Relaxed structures from a DFT study of these cases:
- an As vacancy with added F near the interface of Al2O3 on cation-terminated In0.5Ga0.5As(001)
- an As vacancy near the interface of Al2O3 on cation-terminated In0.5Ga0.5As(001)

They can include metastable forms and reference structures, such as a clean host or a free molecule. Learned potentials proposed many of the starting structures, and made any amorphous part.

A periodic cell (Al58As47FGa28H2In28O98, charge -1, net moment 1 μB), relaxed in HSE06:
262
Lattice="11.849 0 0 0 11.7451 0 0.4268 0.5867 31.418" pbc="T T T"
In 6.496 5.648 0.028
In 0.479 0.134 0.057
Ga 9.083 3.159 0.088
O 7.846 10.59 0.118
Ga 2.651 3.337 0.248
In 11.421 6.613 0.273
In 6.136 0.071 0.462
Ga 2.905 9.193 0.828
Ga 8.955 9.281 0.834
As 4.377 4.76 1.537
As 7.636 1.835 1.659
As 10.245 4.732 1.666
As 1.659 1.698 1.834
As 1.531 7.507 1.825
As 7.509 7.486 1.756
As 10.535 10.797 1.869
As 4.415 10.648 2.005
In 11.88 3.247 3.145
In 5.919 3.289 3.096
Ga 9.012 0.389 3.227
Ga 3.087 6.121 3.198
Ga 8.872 6.102 3.256
In 5.984 8.99 3.303
In 0.065 9.147 3.321
Ga 2.995 0.372 3.401
As 1.662 4.684 4.647
As 7.612 10.579 4.637
As 4.447 1.828 4.728
As 10.291 1.866 4.729
As 7.501 4.663 4.707
As 4.317 7.625 4.749
As 10.283 7.609 4.684
As 1.66 10.581 4.802
In 6.017 0.282 6.162
In 11.87 0.345 6.187
Ga 3.018 3.259 6.168
Ga 8.899 3.261 6.209
In 5.953 6.166 6.194
In 11.919 6.173 6.15
Ga 8.938 9.113 6.15
Ga 3 9.116 6.254
As 1.64 1.81 7.635
As 10.297 4.728 7.638
As 7.551 7.67 7.628
As 10.281 10.589 7.632
As 7.554 1.776 7.676
As 4.36 4.707 7.663
As 1.609 7.653 7.683
As 4.391 10.601 7.659
Ga 3 0.339 9.109
Ga 8.934 0.307 9.132
In 11.882 3.256 9.13
Ga 2.986 6.165 9.124
Ga 8.925 6.203 9.1
In 5.957 9.115 9.138
In 5.954 3.251 9.159
In 11.86 9.151 9.151
As 4.347 1.784 10.617
As 10.31 1.774 10.603
As 1.615 4.726 10.606
As 7.561 4.753 10.591
As 4.358 7.616 10.576
As 10.286 7.637 10.595
As 7.548 10.594 10.586
As 1.586 10.681 10.585
Ga 2.938 9.117 11.942
Ga 8.956 3.282 12.046
Ga 8.894 9.1 12.041
In 5.994 0.348 12.079
Ga 2.953 3.239 12.089
In 5.947 6.181 12.117
In 11.882 6.186 12.109
In 11.907 0.405 12.192
As 4.312 10.552 13.368
As 7.581 1.869 13.517
As 1.585 7.754 13.509
As 10.256 10.566 13.486
As 4.319 4.686 13.551
As 10.322 4.693 13.586
As 7.55 7.659 13.563
As 1.561 1.976 13.72
Ga 2.951 11.986 14.822
Ga 8.958 0.349 14.923
Ga 2.949 6.235 14.93
In 5.904 9.197 14.922
Ga 8.965 6.172 15.038
In 5.92 3.246 15.051
In 11.679 9.028 15.051
In 11.839 3.522 15.449
As 4.622 1.309 16.272
As 1.574 10.557 16.281
As 7.462 10.755 16.318
As 4.482 7.539 16.364
As 7.649 4.555 16.518
As 10.38 1.579 16.555
As 10.377 7.41 16.655
F 2.872 4.217 17.127
In 1.044 5.53 17.48
Ga 2.853 8.87 17.54
Ga 8.768 9.068 17.46
Ga 3.34 2.535 17.798
In 6.402 6.437 17.782
In 0.459 0.391 18.036
Ga 8.869 2.808 18.032
O 1.502 7.599 18.106
In 6.162 12.057 18.318
O 7.376 8.147 18.388
O 1.698 2.047 18.562
O 7.858 1.481 18.965
O 4.542 3.195 19.031
O 3.157 9.874 18.982
H 9.585 3.737 19.053
O 8.786 10.126 19.108
O 3.532 5.941 19.47
O 4.373 0.673 19.595
O 0.845 4.623 19.566
Al 0.901 8.182 19.625
O 5.884 10.32 19.744
Al 4.71 4.748 19.792
O 6.179 5.769 19.792
O 11.358 9.212 19.812
Al 7.291 9.274 19.757
Al 1.246 2.954 20.005
O 11.696 11.676 19.962
Al 10.2 10.618 20.113
Al 4.127 10.727 20.102
Al 4.467 2.175 20.63
O 11.824 7.011 20.621
Al 8.069 1.452 20.774
O 11.567 2.494 20.773
O 2.252 8.219 20.817
Al 3.193 6.765 20.916
O 6.336 2.147 20.97
O 9.642 0.508 21.102
O 2.678 2.915 21.058
Al 0.532 5.464 21.08
O 7.244 8.188 21.201
Al 6.264 6.678 21.337
O 4.843 3.991 21.414
Al 10.94 8.382 21.433
O 8.625 3.084 21.502
O 9.569 9.623 21.491
Al 11.499 0.818 21.589
O 3.241 10.565 21.744
Al 10.367 3.257 21.884
Al 6.77 3.663 21.932
O 2.181 5.605 21.875
O 4.612 6.927 21.95
O 7.43 11.906 21.96
O 11.025 4.899 22.112
O 4.367 1.12 22.204
Al 2.177 9.204 22.308
O 1.313 0.906 22.369
Al 3.131 4.076 22.403
O 7.001 5.425 22.357
O 9.864 7.397 22.491
Al 8.467 8.576 22.538
O 0.365 9.074 22.504
Al 6.057 1.062 22.631
Al 9.057 11.458 22.794
Al 2.91 12.018 22.831
O 10.93 11.454 23.02
O 11.08 2.34 23.223
O 6.589 2.684 23.386
Al 10.36 5.988 23.399
O 2.884 8.086 23.536
O 1.669 3.746 23.586
O 4.191 4.78 23.676
O 8.574 9.966 23.716
Al 1.109 2.055 23.757
Al 3.842 6.575 23.755
Al 11.889 10.255 23.803
O 8.919 1.152 23.946
O 7.598 7.694 23.867
Al 7.393 5.974 24.015
O 1.871 10.362 23.999
O 9.039 5.172 24.213
O 2.845 1.276 24.348
O 11.785 6.347 24.397
O 6.249 12.198 24.401
Al 7.419 1.758 24.599
Al 1.23 5.105 24.695
O 5.262 6.816 24.755
Al 10.375 1.695 24.878
Al 2.442 8.976 25
Al 8.197 8.946 25.128
O 12.145 1.47 25.211
Al 5.084 4.736 25.223
O 6.861 4.826 25.235
O 2.659 5.957 25.225
O 11.076 9.577 25.213
O 6.383 9.562 25.428
O 9.501 7.595 25.561
Al 8.594 4.152 25.704
Al 11.432 7.778 25.66
O 10.288 3.372 25.772
Al 3.735 1.508 25.866
O 4.651 3.088 25.949
Al 5.419 8.169 25.894
Al 6.124 11.246 25.883
O 7.888 2.534 26.054
O 1.286 8.328 26.136
O 3.75 8.798 26.147
O 9.8 0.522 26.284
O 1.07 4.331 26.289
O 4.628 11.868 26.553
O 8.636 9.726 26.701
Al 10.333 10.525 26.677
Al 0.779 1.081 26.824
O 4.562 5.403 26.902
Al 2.649 5.145 26.989
O 11.181 6.602 27.034
O 12.136 11.207 27.045
O 2.431 1.528 27.109
Al 11.462 3.693 27.077
Al 9.417 6.679 27.055
O 6.613 7.495 27.08
O 8.771 5.066 27.243
O 6.991 12.082 27.23
Al 8.508 1.307 27.369
Al 2.628 8.145 27.531
Al 4.877 3.711 27.709
O 11.591 2.1 27.861
O 1.955 6.502 27.949
Al 7.673 8.86 28.034
Al 5.629 6.363 28.113
O 3.126 3.857 28.189
O 10.864 9.485 28.205
O 4.201 7.624 28.341
O 6.299 4.648 28.447
Al 12.151 6.244 28.431
Al 5.441 12.184 28.353
O 4.934 2.155 28.471
O 8.828 2.705 28.523
O 8.901 7.485 28.47
O 6.118 9.724 28.465
O 1.996 9.572 28.642
Al 0.398 10.455 28.601
Al 3.102 2.008 28.743
Al 8.036 4.251 28.708
O 11.788 4.532 28.668
O 9.253 12.098 28.844
O 3.742 11.95 29.135
Al 10.594 1.44 29.218
Al 5.21 8.589 29.411
Al 10.03 8.505 29.451
O 8.488 9.537 29.504
O 11.482 7.218 29.672
Al 3.053 10.513 29.728
O 11.782 11.807 29.706
O 6.159 7.117 29.753
Al 8.07 11.185 29.769
O 6.525 12.074 29.836
O 1.74 2.17 29.907
Al 0.65 3.567 30.01
O 8.313 4.772 30.433
O 10.898 2.716 30.552
O 4.183 9.402 30.558
H 4.128 3.283 30.696
O 1.487 4.679 31.066
O 10.447 8.801 31.186
O 2.151 10.81 31.208

A periodic cell (Al58As47FGa28H2In28O98, charge -2), relaxed in HSE06:
262
Lattice="11.849 0 0 0 11.7451 0 0.4268 0.5867 31.418" pbc="T T T"
In 6.495 5.651 0.031
In 0.484 0.134 0.067
Ga 9.079 3.157 0.083
O 7.839 10.588 0.122
Ga 2.652 3.341 0.254
In 11.418 6.614 0.275
In 6.131 0.075 0.466
Ga 2.905 9.196 0.832
Ga 8.95 9.282 0.835
As 4.373 4.769 1.535
As 7.63 1.841 1.656
As 10.237 4.733 1.663
As 1.655 1.706 1.838
As 1.526 7.513 1.823
As 7.502 7.49 1.756
As 10.529 10.801 1.867
As 4.409 10.656 2.008
In 5.912 3.295 3.097
In 11.87 3.253 3.148
Ga 9.006 0.395 3.226
Ga 3.078 6.128 3.198
Ga 8.865 6.106 3.256
In 5.978 8.995 3.305
In 0.058 9.153 3.324
Ga 2.988 0.378 3.406
As 1.649 4.696 4.639
As 7.604 10.587 4.631
As 4.439 1.837 4.725
As 10.28 1.872 4.726
As 7.49 4.671 4.704
As 4.307 7.633 4.746
As 10.274 7.614 4.679
As 1.65 10.589 4.801
Ga 8.928 9.12 6.147
In 6.008 0.289 6.163
In 11.859 0.353 6.192
Ga 3.005 3.272 6.162
Ga 8.887 3.268 6.211
In 5.94 6.173 6.197
In 11.906 6.18 6.154
Ga 2.99 9.124 6.257
As 1.625 1.832 7.625
As 10.281 4.736 7.635
As 7.539 7.682 7.619
As 10.268 10.595 7.625
As 7.54 1.786 7.671
As 4.342 4.715 7.655
As 1.597 7.66 7.677
As 4.378 10.614 7.654
Ga 8.922 0.315 9.13
Ga 2.987 0.365 9.102
In 11.869 3.271 9.139
Ga 2.969 6.171 9.13
Ga 8.902 6.209 9.103
In 5.943 9.123 9.136
In 5.933 3.261 9.16
In 11.846 9.157 9.15
As 4.325 1.806 10.619
As 10.29 1.784 10.593
As 1.601 4.737 10.612
As 7.524 4.77 10.587
As 4.345 7.625 10.565
As 10.276 7.635 10.585
As 7.532 10.607 10.576
As 1.569 10.709 10.554
Ga 2.917 9.145 11.908
Ga 8.929 3.3 12.034
Ga 8.879 9.1 12.024
In 5.976 0.363 12.076
Ga 2.934 3.258 12.124
In 5.899 6.177 12.141
In 11.867 6.195 12.132
In 11.904 0.428 12.185
As 4.302 10.558 13.351
As 10.234 10.584 13.45
As 7.553 1.888 13.514
As 7.536 7.664 13.541
As 1.598 7.791 13.465
As 4.253 4.739 13.601
As 10.312 4.66 13.576
As 1.526 1.988 13.732
Ga 2.937 11.998 14.801
Ga 8.928 0.34 14.905
In 5.907 9.214 14.91
Ga 8.957 6.16 15.004
Ga 2.841 6.283 15.036
In 11.682 9.053 14.995
In 5.878 3.271 15.054
In 11.767 3.508 15.551
As 4.618 1.295 16.267
As 4.506 7.589 16.344
As 1.574 10.559 16.26
As 7.468 10.739 16.313
As 7.641 4.553 16.511
As 10.338 1.508 16.555
As 10.392 7.412 16.59
F 2.872 4.142 17.14
In 1.169 5.678 17.088
Ga 8.784 9.051 17.448
Ga 2.867 8.895 17.542
Ga 3.336 2.491 17.824
In 6.386 6.443 17.766
In 0.46 0.37 18.031
Ga 8.86 2.777 18.02
O 1.513 7.642 18.091
In 6.164 12.037 18.306
O 7.41 8.12 18.391
O 1.713 1.985 18.607
O 7.845 1.461 18.973
O 4.549 3.174 19.043
H 9.573 3.701 19.048
O 3.162 9.906 18.98
O 8.794 10.109 19.102
O 3.579 5.95 19.464
O 4.402 0.662 19.61
O 0.87 4.585 19.625
Al 0.895 8.142 19.62
O 5.896 10.296 19.747
Al 4.73 4.734 19.784
O 6.207 5.748 19.787
O 11.349 9.172 19.813
Al 7.305 9.254 19.75
Al 1.255 2.943 20.022
O 11.704 11.631 19.961
Al 10.204 10.587 20.106
Al 4.144 10.72 20.109
Al 4.475 2.166 20.64
O 11.842 6.995 20.66
Al 8.076 1.437 20.774
O 11.574 2.446 20.794
O 2.263 8.21 20.806
Al 3.209 6.757 20.907
O 6.345 2.137 20.986
O 9.646 0.485 21.099
O 2.698 2.884 21.084
Al 0.555 5.439 21.084
O 7.257 8.173 21.202
Al 6.278 6.662 21.326
O 4.862 3.99 21.416
Al 10.95 8.365 21.442
O 8.638 3.067 21.509
O 9.577 9.611 21.5
Al 11.512 0.777 21.567
O 3.251 10.556 21.753
Al 10.385 3.238 21.888
Al 6.782 3.656 21.933
O 2.215 5.61 21.9
O 4.629 6.926 21.95
O 7.439 11.898 21.971
O 11.037 4.881 22.125
O 4.38 1.104 22.219
Al 2.185 9.191 22.296
O 1.312 0.884 22.382
Al 3.146 4.067 22.403
O 7.018 5.418 22.359
O 9.869 7.388 22.506
Al 8.472 8.566 22.54
O 0.375 9.073 22.509
Al 6.069 1.059 22.635
Al 9.067 11.448 22.792
Al 2.917 12.011 22.839
O 10.937 11.449 23.023
O 11.084 2.358 23.258
O 6.602 2.683 23.394
Al 10.373 5.97 23.395
O 2.891 8.082 23.535
O 1.678 3.739 23.59
O 4.203 4.771 23.679
Al 3.847 6.566 23.73
O 8.58 9.958 23.719
Al 1.101 2.051 23.753
Al 11.902 10.255 23.806
O 7.598 7.69 23.876
O 8.931 1.138 23.957
Al 7.409 5.967 24.013
O 1.879 10.359 24.013
O 9.05 5.169 24.226
O 2.849 1.272 24.355
O 11.789 6.342 24.405
O 6.258 12.197 24.41
Al 7.433 1.753 24.598
Al 1.236 5.097 24.691
O 5.252 6.811 24.757
Al 10.382 1.698 24.885
Al 2.447 8.968 24.998
Al 8.2 8.944 25.129
O 12.152 1.466 25.221
Al 5.086 4.751 25.226
O 6.865 4.832 25.243
O 2.663 5.948 25.228
O 11.084 9.577 25.217
O 6.385 9.562 25.433
O 9.504 7.599 25.57
Al 8.595 4.152 25.712
Al 11.435 7.773 25.658
O 10.287 3.368 25.794
Al 3.74 1.513 25.866
Al 5.42 8.166 25.885
Al 6.132 11.248 25.89
O 4.652 3.096 25.957
O 7.89 2.532 26.055
O 1.29 8.323 26.139
O 3.753 8.794 26.152
O 9.806 0.524 26.3
O 1.071 4.329 26.293
O 4.637 11.876 26.561
O 8.637 9.729 26.703
Al 10.337 10.524 26.675
Al 0.788 1.078 26.828
O 4.561 5.41 26.909
Al 2.649 5.146 26.986
O 11.182 6.602 27.039
O 2.439 1.529 27.115
Al 11.469 3.689 27.084
Al 9.419 6.681 27.059
O 6.607 7.5 27.084
O 12.144 11.205 27.051
O 8.766 5.072 27.25
O 6.998 12.081 27.242
Al 8.511 1.314 27.378
Al 2.631 8.142 27.531
Al 4.876 3.716 27.712
O 11.601 2.096 27.872
O 1.957 6.5 27.952
Al 7.672 8.864 28.034
Al 5.623 6.369 28.118
O 3.125 3.86 28.194
O 10.866 9.486 28.208
Al 12.153 6.244 28.432
O 4.198 7.627 28.355
Al 5.444 12.191 28.355
O 4.936 2.162 28.479
O 8.804 2.713 28.527
O 6.292 4.656 28.458
O 8.899 7.488 28.473
O 6.119 9.729 28.471
O 2.001 9.57 28.647
Al 0.404 10.449 28.603
Al 3.105 2.012 28.747
Al 8.028 4.259 28.711
O 11.789 4.532 28.674
O 9.258 12.109 28.862
O 3.745 11.954 29.14
Al 10.616 1.424 29.229
Al 5.211 8.593 29.416
Al 10.029 8.508 29.452
O 8.49 9.544 29.503
O 11.484 7.22 29.673
Al 3.056 10.516 29.731
O 11.794 11.797 29.713
O 6.161 7.123 29.758
Al 8.069 11.19 29.772
O 6.523 12.078 29.84
O 1.742 2.17 29.912
Al 0.653 3.567 30.013
O 8.312 4.78 30.435
O 10.901 2.712 30.554
O 4.187 9.408 30.564
H 4.127 3.281 30.702
O 1.489 4.681 31.068
O 10.443 8.802 31.188
O 2.154 10.813 31.21
